Relaxed structures from a DFT study of Ir on Si's site at the perfect screw dislocation in Si (Fd-3m)

They can include metastable forms and reference structures, such as a clean host or a free molecule. Learned potentials proposed many of the starting structures, and made any amorphous part.

The defect in the dipole's cell (IrSi575, charge +1), relaxed in r2SCAN:
576
Lattice="20.3435 -18.8596 1.9249 19.8426 18.8596 -1.9245 0 0 15.3992" pbc="T T T"
Si 28.89 9.812 -0.95
Si 13.277 8.977 -0.696
Si 26.658 9.065 -0.725
Si 13.275 6.619 -0.629
Si 15.498 9.777 -0.554
Si 24.409 13.006 -0.573
Si 17.762 5.877 -0.465
Si 24.442 5.921 -0.531
Si 19.981 6.68 -0.452
Si 19.971 9.039 -0.494
Si 22.193 9.84 -0.535
Si 15.493 12.136 -0.518
Si 22.186 12.201 -0.481
Si 17.713 12.934 -0.443
Si 17.791 3.522 -0.323
Si 17.685 15.291 -0.301
Si 19.9 16.102 -0.285
Si 13.568 -0.451 0.046
Si 15.733 0.365 -0.03
Si 39.05 0.378 0.024
Si 19.849 18.456 -0.033
Si 5.596 0.439 0.083
Si 28.804 0.495 0.294
Si 24.628 -3.514 0.359
Si 13.502 -2.811 0.36
Si 5.487 2.785 0.361
Si 34.527 3.465 0.402
Si 26.845 -2.729 0.498
Si 32.311 2.638 0.525
Si 11.316 -3.702 0.644
Si 7.717 3.512 0.608
Si 11.304 -6.021 0.721
Si 7.71 5.888 0.7
Si 29.135 -6.691 0.806
Si 30.019 6.663 0.856
Si 30.021 9.024 0.926
Si 9.052 -6.688 1.047
Si 9.924 6.657 1.044
Si 9.924 9.022 0.959
Si 31.34 -5.912 1.15
Si 27.776 5.972 1.184
Si 12.152 9.782 1.187
Si 25.546 9.845 1.243
Si 31.179 -3.554 1.332
Si 12.202 2.68 1.345
Si 27.776 3.642 1.269
Si 14.406 5.849 1.34
Si 25.543 12.211 1.304
Si 6.76 -2.665 1.38
Si 16.628 6.647 1.436
Si 23.326 6.7 1.405
Si 16.621 9.006 1.386
Si 23.318 9.061 1.373
Si 18.842 9.805 1.43
Si 14.366 12.923 1.392
Si 4.542 -3.488 1.505
Si 25.578 2.78 1.528
Si 14.422 3.49 1.489
Si 21.105 5.901 1.479
Si 18.832 12.163 1.476
Si 21.051 12.965 1.466
Si 33.459 -2.817 1.585
Si 10.284 -0.55 1.603
Si 18.917 2.735 1.634
Si 21.13 3.542 1.614
Si 21.021 15.321 1.611
Si 25.518 0.419 1.846
Si 33.438 -0.469 1.852
Si 23.35 -0.388 1.911
Si 35.672 0.346 1.934
Si 2.196 0.415 1.913
Si 12.402 0.355 1.881
Si 18.99 0.383 1.902
Si 16.782 -0.43 1.952
Si 6.675 -0.34 2.03
Si 19.155 -16.126 2.192
Si 21.366 -15.312 2.209
Si 21.289 -3.54 2.2
Si 16.832 -2.785 2.184
Si 23.505 -2.733 2.241
Si 21.347 -12.954 2.338
Si 19.089 -6.7 2.336
Si 21.308 -5.896 2.343
Si 14.619 -3.589 2.289
Si 35.651 2.696 2.28
Si 4.363 3.576 2.287
Si 16.881 -12.223 2.38
Si 23.565 -12.152 2.409
Si 16.875 -9.863 2.428
Si 23.565 -9.792 2.437
Si 19.097 -9.059 2.383
Si 14.63 -5.945 2.421
Si 28.133 -3.52 2.445
Si 14.658 -13.03 2.473
Si 25.785 -6.634 2.491
Si 10.151 -2.773 2.512
Si 12.413 -9.094 2.627
Si 25.784 -8.99 2.569
Si 12.414 -6.744 2.632
Si 31.166 3.468 2.571
Si 28.017 -5.875 2.669
Si 8.813 2.869 2.653
Si 31.153 5.837 2.706
Si 28.876 0.443 2.843
Si 8.709 0.563 2.931
Si 28.893 9.825 2.904
Si 7.932 -5.869 3.037
Si 11.058 5.853 3.035
Si 32.49 -6.721 3.09
Si 28.939 2.788 3.1
Si 26.664 9.064 3.145
Si 7.943 -3.499 3.157
Ir 30.163 -2.616 3.176
Si 11.059 3.486 3.18
Si 13.279 6.643 3.224
Si 26.67 6.703 3.16
Si 13.271 9.008 3.153
Si 24.445 5.922 3.326
Si 15.498 9.787 3.295
Si 22.19 9.834 3.311
Si 15.487 12.145 3.326
Si 24.405 12.996 3.266
Si 17.755 5.869 3.382
Si 19.976 6.674 3.393
Si 19.968 9.032 3.352
Si 22.184 12.193 3.364
Si 17.708 12.942 3.408
Si 34.675 -3.579 3.464
Si 3.389 -2.72 3.485
Si 15.563 2.7 3.469
Si 17.779 3.511 3.522
Si 24.466 3.563 3.454
Si 17.679 15.299 3.546
Si 36.898 -2.785 3.559
Si 22.253 2.762 3.557
Si 19.894 16.106 3.568
Si 26.798 -0.364 3.704
Si 3.241 -0.378 3.828
Si 36.868 -0.431 3.8
Si 15.604 0.357 3.827
Si 22.301 0.409 3.826
Si 39.077 0.382 3.845
Si 19.831 18.457 3.84
Si 13.379 -0.458 3.928
Si 20.109 -0.404 3.853
Si 5.406 0.437 3.9
Si 32.511 0.385 3.908
Si 22.496 -16.093 4.108
Si 18.027 -15.351 4.149
Si 17.957 -3.569 4.122
Si 20.17 -2.757 4.097
Si 24.706 -3.491 4.202
Si 13.488 -2.804 4.208
Si 5.474 2.797 4.212
Si 18.007 -12.991 4.285
Si 24.692 -12.927 4.336
Si 20.227 -12.183 4.272
Si 20.223 -9.822 4.309
Si 22.445 -9.017 4.348
Si 15.755 -6.727 4.333
Si 22.444 -6.656 4.29
Si 17.973 -5.925 4.256
Si 26.97 -2.691 4.292
Si 30.448 -0.574 4.324
Si 34.531 3.497 4.267
Si 13.54 -12.247 4.444
Si 15.757 -9.085 4.369
Si 24.668 -5.852 4.38
Si 32.31 2.702 4.421
Si 26.914 -12.14 4.504
Si 13.538 -9.892 4.506
Si 26.918 -9.781 4.511
Si 11.256 -3.527 4.459
Si 7.659 3.69 4.492
Si 11.264 -5.903 4.556
Si 7.673 6.01 4.563
Si 29.157 -6.652 4.657
Si 30.024 6.645 4.696
Si 29.145 -9.017 4.752
Si 9.93 9.042 4.803
Si 30.02 9.01 4.769
Si 9.048 -6.67 4.904
Si 9.923 6.681 4.886
Si 31.377 -5.883 4.957
Si 31.346 -3.516 4.974
Si 27.812 5.864 5.034
Si 12.148 9.825 5.038
Si 27.833 3.483 5.131
Si 25.532 9.866 5.087
Si 6.768 -2.697 5.199
Si 12.212 2.649 5.222
Si 14.405 5.836 5.184
Si 16.621 9.002 5.231
Si 23.313 9.062 5.222
Si 25.528 12.222 5.155
Si 14.371 12.932 5.247
Si 4.547 -3.505 5.342
Si 14.43 3.472 5.342
Si 21.098 5.903 5.326
Si 16.628 6.642 5.285
Si 23.318 6.702 5.253
Si 18.844 9.804 5.277
Si 18.837 12.164 5.32
Si 21.058 12.968 5.312
Si 33.575 -2.787 5.401
Si 25.598 2.77 5.375
Si 8.689 0.534 5.452
Si 18.909 2.736 5.478
Si 21.122 3.546 5.458
Si 21.033 15.326 5.455
Si 6.572 -0.372 5.734
Si 23.483 -0.378 5.749
Si 33.679 -0.433 5.735
Si 18.97 0.383 5.725
Si 25.714 0.423 5.652
Si 16.78 -0.434 5.753
Si 2.194 0.413 5.811
Si 35.842 0.374 5.79
Si 12.298 0.324 5.874
Si 19.166 -16.125 6.035
Si 21.319 -3.529 6.043
Si 16.825 -2.785 6.022
Si 21.378 -15.315 6.053
Si 14.614 -3.594 6.133
Si 23.548 -2.723 6.08
Si 35.685 2.712 6.124
Si 4.359 3.574 6.142
Si 21.357 -12.957 6.185
Si 16.889 -12.208 6.233
Si 19.103 -9.048 6.235
Si 19.098 -6.69 6.189
Si 21.319 -5.886 6.193
Si 14.668 -13.008 6.335
Si 23.576 -12.152 6.258
Si 16.882 -9.85 6.28
Si 23.571 -9.794 6.285
Si 25.799 -6.642 6.342
Si 14.629 -5.949 6.261
Si 12.407 -9.092 6.449
Si 25.797 -9.006 6.414
Si 12.406 -6.734 6.433
Si 28.047 -3.48 6.381
Si 8.821 2.758 6.359
Si 28.023 -5.85 6.523
Si 10.159 -2.883 6.504
Si 31.133 3.486 6.461
Si 31.14 5.853 6.568
Si 28.89 9.811 6.746
Si 10.264 -0.577 6.78
Si 30.399 -0.539 6.785
Si 7.914 -5.864 6.895
Si 30.289 -2.856 6.944
Si 11.041 5.852 6.873
Si 32.481 -6.664 6.95
Si 7.911 -3.498 7.035
Si 11.028 3.483 6.999
Si 26.66 6.715 6.958
Si 13.274 8.99 6.982
Si 26.657 9.066 6.966
Si 28.923 2.759 7.097
Si 13.273 6.628 7.058
Si 15.498 9.779 7.141
Si 24.408 13.005 7.126
Si 17.761 5.877 7.233
Si 24.444 5.919 7.164
Si 19.981 6.68 7.245
Si 19.97 9.039 7.204
Si 22.193 9.84 7.163
Si 15.494 12.137 7.173
Si 22.184 12.201 7.217
Si 34.701 -3.576 7.315
Si 3.408 -2.722 7.327
Si 15.58 2.707 7.326
Si 24.461 3.56 7.292
Si 17.715 12.935 7.254
Si 36.913 -2.779 7.422
Si 22.246 2.762 7.395
Si 17.791 3.522 7.375
Si 17.696 15.29 7.397
Si 19.907 16.102 7.415
Si 32.434 0.342 7.63
Si 22.296 0.406 7.625
Si 13.568 -0.452 7.744
Si 3.371 -0.378 7.685
Si 20.088 -0.403 7.676
Si 26.684 -0.372 7.708
Si 36.881 -0.43 7.702
Si 15.732 0.365 7.667
Si 39.067 0.387 7.721
Si 19.854 18.455 7.668
Si 5.595 0.439 7.781
Si 20.169 -2.755 7.933
Si 22.491 -16.092 7.967
Si 18.049 -15.333 7.995
Si 17.953 -3.562 7.963
Si 28.789 0.552 8.045
Si 18.02 -12.979 8.132
Si 20.237 -12.176 8.117
Si 22.445 -6.659 8.14
Si 17.967 -5.92 8.103
Si 24.659 -3.5 8.077
Si 13.501 -2.811 8.057
Si 5.487 2.785 8.059
Si 34.537 3.482 8.106
Si 24.692 -12.928 8.194
Si 20.228 -9.82 8.157
Si 15.754 -9.08 8.219
Si 22.448 -9.017 8.195
Si 15.747 -6.722 8.183
Si 24.666 -5.859 8.228
Si 26.88 -2.699 8.213
Si 32.322 2.664 8.241
Si 13.53 -12.228 8.298
Si 11.315 -3.702 8.342
Si 7.717 3.51 8.306
Si 26.907 -12.126 8.4
Si 13.525 -9.864 8.354
Si 26.912 -9.774 8.387
Si 11.304 -6.022 8.419
Si 7.711 5.885 8.398
Si 29.149 -6.661 8.516
Si 29.145 -9.025 8.605
Si 30.018 6.673 8.556
Si 30.022 9.031 8.626
Si 9.052 -6.688 8.744
Si 9.924 6.655 8.741
Si 9.925 9.018 8.655
Si 31.363 -5.894 8.869
Si 27.765 6.008 8.878
Si 12.16 9.761 8.88
Si 25.546 9.843 8.939
Si 31.362 -3.527 8.98
Si 12.202 2.68 9.043
Si 27.757 3.69 8.959
Si 14.405 5.853 9.031
Si 25.543 12.21 9.002
Si 6.756 -2.666 9.08
Si 16.628 6.648 9.133
Si 23.327 6.7 9.101
Si 16.619 9.006 9.083
Si 23.318 9.06 9.07
Si 18.841 9.806 9.129
Si 14.377 12.912 9.093
Si 4.537 -3.49 9.205
Si 25.573 2.793 9.228
Si 14.421 3.492 9.184
Si 21.106 5.901 9.176
Si 18.83 12.163 9.176
Si 21.049 12.964 9.166
Si 33.587 -2.798 9.252
Si 10.283 -0.55 9.302
Si 18.918 2.736 9.331
Si 21.131 3.543 9.309
Si 21.016 15.319 9.317
Si 25.505 0.433 9.537
Si 33.503 -0.453 9.555
Si 16.782 -0.429 9.649
Si 23.341 -0.381 9.61
Si 2.199 0.413 9.613
Si 12.402 0.356 9.579
Si 18.99 0.384 9.597
Si 35.719 0.362 9.636
Si 6.673 -0.341 9.73
Si 19.163 -16.12 9.891
Si 21.373 -15.306 9.908
Si 21.281 -3.538 9.896
Si 16.834 -2.783 9.877
Si 23.49 -2.724 9.936
Si 21.352 -12.95 10.037
Si 19.091 -6.697 10.034
Si 21.309 -5.893 10.041
Si 14.62 -3.587 9.985
Si 35.664 2.707 9.98
Si 4.362 3.572 9.986
Si 16.888 -12.215 10.081
Si 23.569 -12.147 10.108
Si 16.879 -9.857 10.128
Si 23.569 -9.788 10.136
Si 19.1 -9.055 10.082
Si 14.63 -5.943 10.12
Si 14.666 -13.017 10.175
Si 25.794 -6.625 10.198
Si 10.151 -2.774 10.211
Si 12.414 -9.089 10.327
Si 25.788 -8.98 10.269
Si 12.415 -6.741 10.331
Si 28.046 -3.49 10.257
Si 31.16 3.488 10.276
Si 28.029 -5.857 10.383
Si 8.812 2.867 10.352
Si 31.154 5.851 10.407
Si 28.798 0.573 10.541
Si 8.708 0.561 10.63
Si 28.893 9.828 10.605
Si 7.932 -5.869 10.736
Si 11.058 5.849 10.733
Si 32.509 -6.751 10.788
Si 28.91 2.878 10.804
Si 26.662 9.072 10.848
Si 7.943 -3.499 10.855
Si 30.249 -2.766 10.913
Si 11.059 3.483 10.879
Si 13.282 6.634 10.923
Si 26.664 6.715 10.864
Si 13.276 8.994 10.853
Si 24.441 5.929 11.027
Si 15.499 9.782 10.997
Si 22.19 9.833 11.01
Si 15.488 12.14 11.034
Si 24.406 12.993 10.966
Si 17.755 5.871 11.08
Si 19.976 6.674 11.092
Si 19.967 9.032 11.051
Si 22.183 12.192 11.064
Si 17.707 12.939 11.111
Si 34.711 -3.593 11.166
Si 3.385 -2.724 11.189
Si 15.562 2.704 11.167
Si 17.78 3.512 11.22
Si 24.461 3.572 11.154
Si 36.921 -2.787 11.265
Si 22.248 2.767 11.257
Si 17.667 15.296 11.266
Si 19.885 16.102 11.278
Si 26.764 -0.338 11.415
Si 3.239 -0.382 11.53
Si 36.884 -0.433 11.507
Si 15.605 0.359 11.525
Si 22.293 0.416 11.525
Si 39.087 0.382 11.549
Si 19.828 18.454 11.547
Si 13.379 -0.457 11.626
Si 20.103 -0.401 11.552
Si 5.404 0.433 11.602
Si 32.503 0.358 11.584
Si 22.497 -16.095 11.807
Si 18.037 -15.344 11.85
Si 17.949 -3.567 11.818
Si 20.158 -2.754 11.792
Si 30.383 -0.55 11.844
Si 24.635 -3.488 11.918
Si 13.49 -2.802 11.905
Si 5.472 2.793 11.912
Si 18.011 -12.987 11.985
Si 24.689 -12.932 12.034
Si 20.23 -12.18 11.971
Si 20.223 -9.821 12.009
Si 22.444 -9.018 12.047
Si 15.754 -6.724 12.032
Si 22.439 -6.658 11.989
Si 17.972 -5.924 11.954
Si 26.85 -2.667 12.032
Si 34.523 3.487 11.964
Si 13.542 -12.24 12.145
Si 15.758 -9.082 12.068
Si 24.66 -5.851 12.08
Si 32.302 2.681 12.109
Si 26.91 -12.15 12.202
Si 13.539 -9.886 12.206
Si 26.911 -9.795 12.209
Si 11.257 -3.526 12.157
Si 7.656 3.683 12.193
Si 11.264 -5.901 12.256
Si 7.669 6.002 12.263
Si 29.145 -6.686 12.368
Si 30.021 6.652 12.398
Si 29.139 -9.044 12.452
Si 9.928 9.022 12.505
Si 30.019 9.015 12.47
Si 9.048 -6.668 12.604
Si 9.92 6.665 12.587
Si 31.396 -6.023 12.695
Si 27.805 5.883 12.744
Si 31.407 -3.707 12.767
Si 27.818 3.509 12.848
Si 12.155 9.773 12.754
Si 25.532 9.865 12.793
Si 6.769 -2.698 12.899
Si 12.213 2.65 12.922
Si 14.406 5.836 12.888
Si 16.622 9.001 12.935
Si 23.312 9.064 12.923
Si 25.529 12.221 12.858
Si 4.548 -3.507 13.043
Si 14.431 3.472 13.043
Si 21.097 5.906 13.028
Si 16.629 6.641 12.986
Si 23.316 6.704 12.956
Si 18.845 9.803 12.978
Si 18.837 12.163 13.023
Si 14.364 12.917 12.956
Si 21.058 12.967 13.013
Si 33.584 -2.816 13.092
Si 25.586 2.782 13.081
Si 8.689 0.532 13.152
Si 18.908 2.738 13.179
Si 21.12 3.549 13.16
Si 21.033 15.326 13.159
Si 33.66 -0.458 13.416
Si 6.571 -0.373 13.435
Si 18.969 0.384 13.427
Si 25.692 0.436 13.367
Si 16.778 -0.432 13.453
Si 23.465 -0.373 13.453
Si 2.192 0.409 13.515
Si 35.826 0.356 13.486
Si 12.299 0.324 13.575
Si 19.169 -16.126 13.736
Si 21.282 -3.53 13.747
Si 16.824 -2.784 13.722
Si 21.378 -15.317 13.754
Si 14.613 -3.592 13.833
Si 23.494 -2.719 13.789
Si 35.676 2.698 13.82
Si 4.356 3.569 13.843
Si 21.355 -12.96 13.885
Si 16.885 -12.213 13.933
Si 19.099 -9.052 13.934
Si 19.092 -6.694 13.888
Si 21.31 -5.888 13.892
Si 14.664 -13.015 14.034
Si 23.573 -12.158 13.957
Si 16.878 -9.854 13.98
Si 23.565 -9.801 13.984
Si 25.784 -6.657 14.039
Si 14.63 -5.948 13.961
Si 12.407 -9.09 14.15
Si 25.79 -9.019 14.112
Si 12.406 -6.732 14.134
Si 28.001 -3.502 14.056
Si 8.821 2.756 14.061
Si 28.005 -5.871 14.221
Si 10.162 -2.883 14.204
Si 31.128 3.475 14.15
Si 31.137 5.846 14.263
Si 30.367 -0.611 14.357
Si 10.265 -0.577 14.48
Si 7.915 -5.864 14.595
Si 30.244 -2.922 14.611
Si 11.041 5.848 14.578
Si 32.493 -6.736 14.681
Si 7.914 -3.498 14.735
Si 11.028 3.48 14.702
Si 26.661 6.711 14.674
Si 28.926 2.73 14.787
Si 34.642 -3.59 15.05
Si 3.409 -2.723 15.028
Si 15.58 2.708 15.028
Si 24.458 3.564 15.001
Si 36.871 -2.789 15.139
Si 22.244 2.764 15.099
Si 32.388 0.308 15.286
Si 22.293 0.408 15.333
Si 3.372 -0.378 15.387
Si 20.085 -0.403 15.38
Si 26.677 -0.391 15.405
Si 36.856 -0.438 15.407
Si 20.158 -2.755 15.643
Si 22.488 -16.095 15.669
Si 18.042 -15.343 15.693
Si 17.944 -3.563 15.668
Si 18.014 -12.987 15.832
Si 20.231 -12.183 15.817
Si 22.434 -6.667 15.838
Si 17.965 -5.922 15.804
Si 24.688 -12.934 15.895
Si 20.222 -9.826 15.857
Si 15.751 -9.083 15.92
Si 22.442 -9.025 15.895
Si 15.745 -6.724 15.884
Si 24.654 -5.871 15.924
Si 13.526 -12.233 15.997
Si 26.901 -12.136 16.1
Si 13.523 -9.868 16.054
Si 26.904 -9.786 16.085
Si 29.136 -9.049 16.303
